First-principles data

We ran HSE06 on the AgHg2AlSe4 (100) surface (space group I-42m) (9.0 Å thick layer) and found that its E_vac − E_CBM is 4.43 eV. When a two-dimensional structure of MoSTe (space group Imm2) (2 layers thick) is calculated with optB88-vdW, the E_vac − E_CBM is 4.13 eV. We ran r2SCAN on a two-dimensional structure of ordered In0.25Ga0.75Se (remark: doubtful) and found that its E_vac − E_CBM is 3.95 eV. When the Mg2GeO4 (001) surface (space group Fddd) (8.1 Å thick layer) is calculated with vdW-DF2, the E_vac − E_CBM is 4.31 eV. When the antifluorite Mg2Ge (111) surface (space group Fm-3m) (11.0 Å thick layer) is calculated with r2SCAN, the E_vac − E_CBM is 2.53 eV. When the Ca2V2O7 (110) surface (space group C2/m) (11.2 Å thick layer) is calculated with PBEsol, the E_vac − E_CBM is 3.59 eV. We ran SCAN+rVV10 on the S_Br defect in a sheet of LaBrI2 (site fraction 1/8) and found that its E_vac − E_CBM is 5.73 eV. We ran HSE06 on the (110) surface of MgVO3 (space group Cmcm) (18.6 Å film) and found that its E_vac − E_CBM is 2.22 eV.